At the HSE06 level, KCH3 in P63mc, hexagonal shows a calculated minimum direct energy gap of 3.46 eV. At the r2SCAN+rVV10 level, ReI2Cl2 in Fdd2 shows an enthalpy of formation of -0.41 eV/atom. At the r2SCANh level, KO4V2 in Pmmn, orthorhombic shows an enthalpy of formation of -2.63 eV/atom. According to r2SCAN, BaTl in Pm-3m, cubic has a largest atomic magnetic moment of 0.46 Bohr magnetons, a saturation magnetization of 0.00 T and an energetic preference for ferromagnetism over the lowest-lying alternative ordering of -37 meV per magnetic atom.